Calculated properties

Within HSE06, scandium manganese silicide (ScMn2Si2) (space group I4/mmm) (remark: doubtful; without LO-TO splitting) is found to have a top optical phonon of 497 cm-1. Within HSE06, Ti3Sn intermetallic (space group Pm-3m) is found to have a lowest optical phonon at the zone centre (negative if imaginary) of 127.3 cm⁻¹. hafnium tin zirconium phosphide (HfSn3Zr4P2) (space group Fmmm) was studied in r2SCAN, where its density equals 6.544 g/cm³, its mean distance to the nearest neighbour equals 2.654 Å, its lattice constant a equals 9.584 Å, its lattice constant b equals 9.846 Å, its lattice constant c equals 10.34 Å and its mean distance from the P site to its 6 nearest neighbours equals 2.482 Å. Within PBEsol+D3, Al3InP2AsSb (space group P1) (remark: doubtful) is found to have a mean electron mass of 0.24 m_e. Within HSE06, TaMn4Ru intermetallic (space group F-43m) is found to have a Poisson's ratio (Hill average) of 0.310, a longitudinal speed of sound in a polycrystal of 6.259 km/s, a transverse speed of sound in a polycrystal of 3.287 km/s and an elastic Debye temperature of 477.5 K. Within r2SCAN, Ta3WMo2 intermetallic (space group P4/mmm) is found to have a volume of 16.7 Å³/atom. Within r2SCAN, ordered Y2Hf0.5Zr0.5Zn3 (space group C2/m) is found to have a computed band gap of 0.00 eV. Within PET-OMat-S (machine-learned potential), barium lanthanum oxide (BaLa2O4) (space group Fd-3m) is found to have a bulk modulus of 85 GPa. Al2In4As3Sb3 (space group P3m1) was studied in AM05, where its computed band gap equals 0.00 eV. Within r2SCAN, Sc3Cd3Sb3SeS2 (space group Cm) is found to have a volume of 30.9 Å³/atom. YScC (space group P2/m) (+0.8% uniaxial strain along [010]) was studied in r2SCAN, where its lattice constant a equals 5.973 Å, its lattice constant b equals 3.519 Å, its lattice constant c equals 6.095 Å, its density equals 3.930 g/cm³, its mean distance to the nearest neighbour equals 2.349 Å and its shortest distance from Sc to its first shell of neighbours equals 2.278 Å. Within r2SCAN, Ta2AlCo5 (space group C222) (+2.4% uniaxial strain along [100], other dimensions held) is found to have a lowest optical phonon at the zone centre (negative if imaginary) of 90.96 cm⁻¹. Cs2Rb2Au2AsP (space group Pm) was studied in LDA (remark: doubtful), where its mean electron mass equals 0.38 m_e. Within PBEsol+SOC, L12 Rh3Ta (uniaxial [110] strain of -3.6%) is found to have a density of states within about 0.2 eV of the Fermi level of 0.524 states/eV per atom, a mean Fermi velocity of 5.295 10⁵ m/s, an energy relative to the unstrained cell of 29.59 meV/atom and a uniaxial stress, positive in tension of -19.32 GPa. CaCo2Si2 (space group I4/mmm) was studied in BEEF-vdW, where its density of states within about 0.2 eV of the Fermi level equals 0.449 states/eV per atom. Within LDA, tantalum molybdenum nitride (TaMoN) (space group P4/nmm) is found to have an energy of formation of -1.06 eV/atom.